First-principles data

rock salt CaS (Fm$\bar{3}$m, cubic), -0.75% equibiaxial strain in (001) by PBE+D3 (remark: doubtful) -> m$_{e}$* 0.41 m₀